crystal & space group & case & theory & remark & result \\
\hline
4H-cadmium(II) iodide & P6₃mc & Te_{I} defect (site 1 of 2), 1 out of 16 & HSE06 & doubtful & net spin moment of the cell 1 μB \\
boron arsenide (BAs) & I4̄m2 & Va_{B}⁰ defect, -0.8% biaxial strain in the (001) plane, 32-atom supercell & mBJ & doubtful: the moment doesn't fit the electron count, so bands are partly filled on this k-mesh & net spin moment of the cell 1.889 μB; largest spin moment on one atom 0.196 μB \\
Cd2SeTe & P3m1 & Bi substituting for Te, 1 in 9 & HSE06 & doubtful & net spin moment of the cell 1 μB \\
K4SnTe4 & P-43m & As substituting for Te, 25% As & PBEsol & - & net spin moment of the cell 1 μB; largest spin moment on one atom 0.330 μB \\
LiF & Fm-3m & Cd substituting for Li, 1 in 16 & revPBE+D3(BJ) & - & net spin moment of the cell 0.998 μB; largest spin moment on one atom 0.419 μB \\
ordered Hf₀.₅Ti₀.₅O₂ & Pc & Va_{Ti}⁰ defect, calculated in a cell of 24 atoms & r2SCAN & - & net spin moment of the cell 4 μB; largest spin moment on one atom 0.735 μB \\
Cd₅ZnO₆ & P3̄m1 & Va_{Cd}⁰ defect (site 1 of 3), calculated in a cell of 36 atoms & PBE+D3(BJ) & doubtful: the moment doesn't fit the electron count, so bands are partly filled on this k-mesh & net spin moment of the cell 1.804 μB; largest spin moment on one atom 0.222 μB \\
titania-II & - & Ga_{Ti} defect, 25% Ga substitution & PBEsol+U & - & net spin moment of the cell 1 μB; largest spin moment on one atom 0.383 μB \\
ordered ZnS₀.₅Se₀.₅ & P3m1 & As_{Se} defect, 11.1% As doping, +3% biaxial strain in the (0001) plane & PBE+D3 & doubtful & net spin moment of the cell 0.500 μB; largest spin moment on one atom 0.230 μB \\
ordered Ga₀.₈Al₀.₂As & R3m & Va_{As}⁰ defect (site 4 of 5), calculated in a cell of 40 atoms & PBE+D3(BJ) & doubtful & net spin moment of the cell 0.902 μB \\
WSTe & - & Sb_{Te} defect in a sheet, 14.3% Sb substitution & PBE & doubtful: the moment doesn't fit the electron count, so bands are partly filled on this k-mesh & net spin moment of the cell 0.555 μB; largest spin moment on one atom 0.051 μB \\
Y₃ScO₆ & R3 & Hf_{Y} defect (site 2 of 3), 1 out of 9 & HSE06 & doubtful & net spin moment of the cell 1 μB; largest spin moment on one atom 0.354 μB \\
delafossite silver aluminum oxide & R3̄m & Mg_{Al} defect, 1 out of 7 & r2SCAN & - & net spin moment of the cell 1 μB; largest spin moment on one atom 0.085 μB \\
Ga₄Al₃As₇ & R3m & Va_{As}⁰ defect (site 6 of 7), calculated in a cell of 56 atoms & LDA & doubtful: the moment doesn't fit the electron count, so bands are partly filled on this k-mesh & net spin moment of the cell 0.571 μB; largest spin moment on one atom 0.119 μB \\
ordered Si₀.₂₅Ge₀.₇₅O₂ & C2 & Cl_{O} defect (site 2 of 4), 12.5% Cl substitution & r2SCAN & - & net spin moment of the cell 1 μB; largest spin moment on one atom 0.343 μB \\
alpha-gallium(III) oxide & - & Gd_{Ga} defect, 1 out of 16 & PBEsol & - & net spin moment of the cell 7 μB; largest spin moment on one atom 6.768 μB \\
ordered In₀.₂₅Ga₀.₇₅Te₀.₅Se₀.₅ & P3m1 & Sn_{In} defect, 25% Sn substitution & PBE+D3(BJ) & doubtful: the moment doesn't fit the electron count, so bands are partly filled on this k-mesh & net spin moment of the cell 0.666 μB; largest spin moment on one atom 0.077 μB \\
Mg₃NH₃ & Pm3̄m & Va_{N}⁰ defect, calculated in a cell of 56 atoms & PBEsol & doubtful & net spin moment of the cell 0.923 μB \\
Mg₅ZnO₆ & C2/m & Va_{Mg}⁰ defect (site 3 of 3), calculated in a cell of 24 atoms & PBEsol & - & net spin moment of the cell 1.999 μB; largest spin moment on one atom 0.172 μB \\
4H-gallium(II) selenide & - & Fe_{Ga} defect (site 1 of 4), 12.5% Fe substitution & r2SCAN & doubtful: the moment doesn't fit the electron count, so bands are partly filled on this k-mesh & net spin moment of the cell 2.562 μB; largest spin moment on one atom 2.560 μB \\
rutile magnesium fluoride & - & Va_{Mg}⁰ defect, calculated in a cell of 24 atoms & PBEsol & - & net spin moment of the cell 2 μB; largest spin moment on one atom 0.307 μB \\
Mg2Cd3Hg3Se8 & P222 & neutral Hg vacancy (site 1 of 2), 32-atom cell & PBE & doubtful: the moment doesn't fit the electron count, so bands are partly filled on this k-mesh & net spin moment of the cell 0.863 μB; largest spin moment on one atom 0.105 μB \\
ordered In₀.₄Al₀.₆Sb & Cm & Pb_{In} defect (site 1 of 2), 1 out of 6 & PBE+D3 & doubtful & net spin moment of the cell 0.000 μB; largest spin moment on one atom 0.000 μB \\
ordered In₀.₄Al₀.₆As₀.₂Sb₀.₈ & Cm & Sb_{Al}⁰ defect (site 1 of 3), calculated in a cell of 30 atoms & PBEsol+D3 & doubtful & net spin moment of the cell 0.179 μB; largest spin moment on one atom 0.031 μB \\
Sc₃InAl₂N₆ & P3m1 & Va_{Al}⁰ defect (site 2 of 2), calculated in a cell of 48 atoms & PBE & doubtful: the moment doesn't fit the electron count, so bands are partly filled on this k-mesh & net spin moment of the cell 2.312 μB; largest spin moment on one atom 0.331 μB \\
cubic STO & Pm3̄m & Ti_{Sr}⁰ defect, calculated in a cell of 40 atoms & rSCAN & doubtful & net spin moment of the cell 2 μB \\
GeSi₂O₆ & C2 & Ga_{Ge} defect, 1 out of 4 & LDA & - & net spin moment of the cell 1 μB; largest spin moment on one atom 0.128 μB \\
ordered Ge₀.₂₅Si₀.₇₅ & P3m1 & Hᵢ⁰ defect, calculated in a cell of 48 atoms & PBE & doubtful & net spin moment of the cell 0.495 μB; largest spin moment on one atom 0.021 μB \\
AgO4I & I-42m & Te substituting for I, under -1% of biaxial strain in the (001) plane (on the ordered crystal's own axes), 12.5% Te & PBE & doubtful & net spin moment of the cell 0.999 μB; largest spin moment on one atom 0.089 μB \\
ordered Hf₀.₂₅Zr₀.₂₅Ti₀.₅O₂ & Cmm2 & Va_{Ti}⁰ defect (site 1 of 2), calculated in a cell of 24 atoms & PBE & doubtful: the moment doesn't fit the electron count, so bands are partly filled on this k-mesh & net spin moment of the cell 2.5 μB; largest spin moment on one atom 0.460 μB \\
fluorite-type barium fluoride & - & Va_{Ba}⁰ defect, calculated in a cell of 24 atoms & PBE & doubtful & net spin moment of the cell 2 μB \\
MgCdZn₄O₆ & Pmm2 & Cu_{Zn} defect (site 2 of 2), 1 out of 8 & PBEsol & - & net spin moment of the cell 0.999 μB; largest spin moment on one atom 0.559 μB \\